Simulation summary

According to a collision-limit estimate on r2SCAN-D4//PBE0-D3(BJ), the gas-phase reaction ZrCl4(PH3) → ZrCl4 + PH3 (remark: not checked against measurements) has a log10 of an upper bound on the high-pressure rate constant in s⁻¹ (200 °C) of 12.6. According to DFT-r2SCAN, Gd–Ga co-doped polar o-phase ZrO$_2$ (Pca2_1) with Gd on 6.25% and Ga on 6.25% of cation sites, compensated by vacancies on 3.12% of O sites (fully relaxed, one Zr$_{28}$Gd$_2$Ga$_2$O$_{62}$ special quasirandom structure (SQS), single-domain, x_1 along the long axis and x_3 along P, with P referenced to fluorite) (remark: not checked against measurements; functionals disagree widely) has a piezoelectric constant e33 of -0.15 C/m². At the DD-PBE0 + transition-state theory with r2SCAN prefactors level, oxygen vacancy in amorphous In–Ga–Zn–O (In:Ga:Zn = 3:1:2) (model 6 (168 atoms/cell)) (remark: a learned potential made the glass; not checked against measurements; corrected for the glass's own relaxation; a lower path may be missing) shows a log10 of the defect's diffusivity in cm²/s (charge +2, at 100 °C) of -20.5, a log10 of the defect's diffusivity in cm²/s (charge +2, at 200 °C) of -16.4, a log10 of the defect's diffusivity in cm²/s (charge +2, at 300 °C) of -13.8 and a log10 of the defect's diffusivity in cm²/s (charge +2, at 400 °C) of -11.9. According to optB88-vdW//rev-vdW-DF2, the reaction Co(Me-amd)2(g) → Co(s) + 2 CH3NC(CH3)NCH2(g) + H2(g) (Me-amd: N,N'-dimethylacetamidinate) (remark: this method missed its lab check, putting depositions too far uphill) has an electronic reaction energy of 1.69 eV, a reaction free energy with each gas at 1 bar (200 °C) of 0.12 eV, a reaction free energy with each gas at 1 bar (300 °C) of -0.14 eV and a reaction free energy with each gas at 1 bar (400 °C) of -0.40 eV.